First-principles data

ordered Cd0.5Zn0.5S0.625Te0.375 (No. 156), neutral Zn-site vacancy (V_Zn) (next to 4 Te), 48 atoms per supercell, pure elements as reference; vdW-DF2 (remark: doubtful: it includes the strain energy of another functional's geometry); E_form: 0.56 eV
La6In2Sb (No. 189); DFT (r2SCAN); a-axis length: 8.800 Å; c: 4.550 Å; calculated density: 6.448 g/cc; mean nearest-neighbour distance: 3.333 Å; minimum atomic pair distance r_min: 3.228 Å